Crystal, Symmetry, Case, Method, Result
HfMoN2, "P-3m1, No. 164", "(0001)-plane biaxial strain: +3%, cell clamped out of plane", PET-OMat-S (machine-learned potential), "strain energy 30.06 meV per atom; average in-plane normal stress (+ tensile, − compressive) 13.68 GPa"
TiMoAl6, P4/mmm, -3.6% biaxial strain in the (001) plane, PET-OMAD-S (machine-learned potential), "strain energy 38.84 meV per atom; average in-plane normal stress (+ tensile, − compressive) -12.45 GPa"
Cd3Hg3S5Se, P3m1, -1% biaxial strain in the (0001) plane, Stillinger-Weber (force field), "strain energy 1.943 meV per atom; average in-plane normal stress (+ tensile, − compressive) -1.244 GPa"
Na4H3F, "Pm-3m, No. 221", "+1% strain along [110], no Poisson relaxation", PET-OMat-S (machine-learned potential), "strain energy 0.253 meV per atom; uniaxial stress (+ tensile, − compressive) 0.579 GPa"
HfZrN2, P4/mmm, -1% uniaxial strain along [100], SevenNet-0 (machine-learned potential), "strain energy 0.874 meV per atom; uniaxial stress (+ tensile, − compressive) -2.313 GPa"
TiGeSiO6, P2, -3% uniaxial strain along [010], r2SCAN meta-GGA, "strain energy 2.903 meV per atom; uniaxial stress (+ tensile, − compressive) -1.787 GPa"
FeCoPdCu, Pmmm, "+3% biaxial strain in the (001) plane, other dimensions held", PET-OMat-S (machine-learned potential), "strain energy 24.31 meV per atom; average in-plane normal stress (+ tensile, − compressive) 9.581 GPa"
PtNiS2, "Pmmm, No. 47", "(001)-plane biaxial strain: +3%, cell clamped out of plane", DFT (PBE), "strain energy 21.04 meV per atom; average in-plane normal stress (+ tensile, − compressive) 5.850 GPa"